DFT results

[PBEsol on HSE06 geometries] m-HfO₂, Lu incorporated on the Hf sublattice complexed with C incorporated on the O sublattice, charge +2, spin 1/2, on the O site with 3 Hf at a mean 2.08 Å, about C1 symmetry, nucleus: Hf with 6 O at 2.03 to 2.28 Å and 1 C at 2.50 Å, 2.5 Å from the atom with the most spin (remark: the isotropic part lacks core polarization): ¹⁷⁷Hf Fermi contact hyperfine interaction = 63.4 MHz, ¹⁷⁷Hf anisotropic hyperfine parameter b (A∥ = a + 2b) = 6.58 MHz
[HSE06 hybrid DFT] ZrHfO₄ (space group Pc), N incorporated on the O sublattice complexed with F incorporated on the O sublattice, polar orthorhombic phase, Hf and Zr in alternate (001) planes, charge -1, spin 1/2, on the O site with 1 Hf and 2 Zr at a mean 2.11 Å and the O site with 2 Hf and 2 Zr at a mean 2.19 Å, about C1 symmetry, nucleus: Hf with 7 O at 2.05 to 2.26 Å, 3.24 Å from the atom with the most spin (remark: hardly checked against measurements for such a metal; the isotropic part lacks core polarization): ¹⁷⁷Hf Fermi contact hyperfine interaction = -8.06 MHz, ¹⁷⁷Hf anisotropic hyperfine parameter b (A∥ = a + 2b) = 2.73 MHz